Simulation summary

Calculations on orthorhombic HfTa₄B₆ in Cmmm with DFT (r2SCAN) yield a Fermi-level DOS projected onto Hf 5d orbitals (per eV per Hf atom) of 0.18, a Fermi-level DOS projected onto Ta 5d orbitals (per eV per Ta atom) of 0.29 and a Fermi-level DOS projected onto B 2p orbitals (per eV per B atom) of 0.041.
Calculations on monoclinic Sc(OH)₂Cl in P2₁/m with r²SCAN+rVV10 yield a conduction-band effective mass along b of 2.0 m₀, an effective mass of electrons at an angle of 2° to the normal of the ab plane of 2.6 m₀ and an effective mass m_n* for electrons 2° away from the a axis of 5.4 m₀.